Computed values

Sc7Fe6Ga in R-3 by r2SCAN meta-GGA -> heat of formation -0.04 eV/atom
Co2O3 in Fddd by r2SCAN meta-GGA -> shear modulus of elasticity 115 GPa, Young's modulus 288 GPa
Ni2Zn14Si17P31 in P2 by HSE06 hybrid DFT -> computed band-gap energy 0.50 eV
ScAlO3 in P63cm by HSE06 hybrid DFT -> computed smallest valence-to-conduction band separation at the same k-point 6.35 eV